Calculated properties

Formula & Space group & Method & Remark & Result \\
\hline
trigonal Mo2Ti2SSe7 & P3m1, No. 156 & DFT (PBEsol) & - & N(E) within ~0.4 eV of EF 0.289 states/eV per atom \\
monoclinic lutetium pyrogermanate & C2/m, No. 12 & HSE06 hybrid DFT & - & calculated bandgap energy 5.75 eV \\
hexagonal intermetallic SrIr3Ga2 & P6/mmm, No. 191 & PET-OMAD-S (machine-learned potential) & - & average volume per atom 17.4 Å3/atom \\
monoclinic ScYNa2Se2S2 & P2/m, No. 10 & DFT (PBEsol) & doubtful & conduction-band effective mass 0.58 mₑ \\